## α-aluminium oxide (space group R-3c), (Si_Al–O_i) defect complex, charge 0, spin 1/2, about C1 symmetry, nucleus: Al with 6 O at 1.83 to 2.06 Å, 2.31 Å from the atom with the most spin
HSE06 results
remark: this charge is never the stable one
e²qQ/h of ²⁷Al: 4.61 MHz
asymmetry parameter of the electric-field-gradient (EFG) tensor: 0.51
spin-up minus spin-down electron count in the atom's Voronoi cell: -0.008 electrons
integrated s spin density inside the atomic PAW sphere: -0.002 electrons
spin-up minus spin-down p occupation in the atom's PAW sphere: -0.004 electrons
integrated d spin density inside the atomic PAW sphere: -0.001 electrons

## wurtzite aluminum nitride (space group P6_3mc), point defect Re_Al, charge -1, spin 5/2, about C3v symmetry, nucleus: Al with 4 N at 1.85 to 1.90 Å, 3.22 Å from the atom with the most spin, mean of 3 alike
r2SCAN on HSE06 geometries results
e²qQ/h of ²⁷Al: -2.35 MHz
spin-up minus spin-down electron count in the atom's Voronoi cell: 0.018 electrons